smithsonite (zinc(II) carbonate), (10-10) biaxial strain, ε = -1.5% by PET-OMat-S (machine-learned potential) => energy relative to the unstrained cell 2.838 meV/atom, mean in-plane stress, positive in tension -3.130 GPa
HfNiRu$_2$Si$_4$ in Pm, uniaxially strained by +0.5% along [001] by DFT (r2SCAN) => density of states within about 0.2 eV of the Fermi level 0.295 states/eV per atom, energy relative to the unstrained cell 0.169 meV/atom, uniaxial stress, positive in tension 0.767 GPa
As$_3$GaIn$_2$ in Imm2 by DFT (LDA) (remark: doubtful: it includes the strain energy of another functional's geometry) => formation energy -0.23 eV/atom
ordered MoSe$_{0.5}$Te$_{1.5}$ in Pm by DFT (LDA) => volume 23.6 Å³/atom